Simulation summary

AM05 gives rhombohedral Rh4PtSi2 in R-3m (remark: doubtful: it includes the strain energy of another functional's geometry) a formation energy from the elements of -0.48 eV/atom.
r²SCAN gives tetragonal Pb3CdSe4 in I4/mmm a formation energy from the elements of -0.65 eV/atom.
PET-OMAD-S (machine-learned potential) predicts that orthorhombic ordered Sc0.2In0.4Ga0.4N in Imm2 has a formation energy from the elements of -0.55 eV/atom.
BEEF-vdW gives Nb2CSe2 in R-3m (remark: doubtful: it includes the strain energy of another functional's geometry) a formation energy from the elements of -0.79 eV/atom.
HSE gives MgGa2SnN4 in Pmm2 (remark: doubtful: two programs disagree under PBEsol) a formation energy from the elements of -0.22 eV/atom.
r²SCAN gives orthorhombic In2B2N3As in Imm2 a formation energy from the elements of 0.05 eV/atom.
DFT-LDA predicts that monoclinic PdSnBiSb in Pm (remark: doubtful: it includes the strain energy of another functional's geometry) has a formation energy from the elements of 0.12 eV/atom.
PET-OMAD-S (machine-learned potential) predicts that chalcopyrite cadmium silicon arsenide has a formation energy from the elements of -0.10 eV/atom. As measured, it has a formation enthalpy of -0.193 eV/atom.
N12 gives monoclinic LaSnO2Br in Cm (remark: doubtful: it includes the strain energy of another functional's geometry) a formation energy from the elements of -2.27 eV/atom.
GGA-PBEsol gives HgZnSn2Sb4 in Ama2 a formation energy from the elements of 0.04 eV/atom.
AM05 gives VRuCoIn in P4mm (remark: doubtful: it includes the strain energy of another functional's geometry) a formation energy from the elements of -0.11 eV/atom.
DFT-LDA gives AgAl3 in P63/mmc (remark: doubtful: it includes the strain energy of another functional's geometry) a formation energy from the elements of 0.15 eV/atom.
r2SCAN-L gives tetragonal PtNi2Cu2Al5 in P4mm a formation energy from the elements of -0.51 eV/atom.
r²SCAN gives hexagonal MnRuP in P-62m (remark: not the ground state) a formation energy from the elements of -0.67 eV/atom.
HSE gives orthorhombic Ag2GeS2Te in Imm2 a formation energy from the elements of -0.25 eV/atom.
r2SCAN-L predicts that tetragonal ordered Mg0.4Hg0.2Zn0.4Te in I-4m2 (remark: doubtful: it includes the strain energy of another functional's geometry) has a formation energy from the elements of -0.63 eV/atom.
SCAN gives monoclinic MgIn2Se2Te2 in C2 a formation energy from the elements of -0.71 eV/atom.
SevenNet-l3i5 (machine-learned potential) gives orthorhombic Ga4NP2As in Pmm2 a formation energy from the elements of -0.24 eV/atom.
DFT-LDA predicts that trigonal NiAg4Al5 in P3m1 (remark: doubtful: it includes the strain energy of another functional's geometry) has a formation energy from the elements of -0.13 eV/atom.
SOGGA11 gives PbGe2SSe2 in Imm2 (remark: doubtful: it relaxed to a cell whose proportions differ from the given one's by over 8%) a formation energy from the elements of -0.21 eV/atom.
HSE predicts that monoclinic ordered Ba0.5Ca1.5ZnNAs in Pm has a formation energy from the elements of -0.90 eV/atom.
optB88-vdW gives Zr6GeSi in P-6m2 (remark: doubtful: it includes the strain energy of another functional's geometry) a formation energy from the elements of -0.35 eV/atom.
HSE predicts that monoclinic ordered In0.75Ga0.25VO4 in C2 has a formation energy from the elements of -2.08 eV/atom.
BEEF-vdW predicts that triclinic PdPtNi2Si4 in P1 (ordered P1 structure with 33% unlike-atom pairs) (remark: doubtful: it includes the strain energy of another functional's geometry) has a formation energy from the elements of -0.47 eV/atom.
PET-OMat-S (machine-learned potential) predicts that orthorhombic HfMnCoPt in Pmmm has a formation energy from the elements of -0.52 eV/atom.
SevenNet-l3i5 (machine-learned potential) predicts that trigonal NiCu5Al4 in P3m1 has a formation energy from the elements of -0.03 eV/atom.
r²SCAN predicts that tetragonal WPtCu in I4mm has a formation energy from the elements of 0.09 eV/atom.
MS-PBEl gives rhombohedral AuInSn in R3m a formation energy from the elements of -0.08 eV/atom.
PET-OMAD-S (machine-learned potential) gives orthorhombic Pd2GaPb3 in Fmm2 a formation energy from the elements of -0.21 eV/atom.
r²SCAN predicts that hexagonal NdPt2Zn3 in P6/mmm has a formation energy from the elements of -0.77 eV/atom.
r²SCAN gives cubic Hf6WSi in Pm-3 a formation energy from the elements of 0.00 eV/atom.
r2SCAN+SOC predicts that Sc2GaAl3 in R-3m has a formation energy from the elements of -0.57 eV/atom.